| compound | symmetry | functional | remark | formation energy referenced to the P21/m phases of SbSI and SbSeI [meV per atom] |
|---|---|---|---|---|
| orthorhombic Sb$_2$SeSI$_2$ | Pmn2$_1$, orthorhombic | RPBE | doubtful: it includes the strain energy of another functional's geometry | 2.722 |
| monoclinic Sb$_4$Se$_3$SI$_4$ | Pm, monoclinic | RPBE | doubtful: it includes the strain energy of another functional's geometry | 1.284 |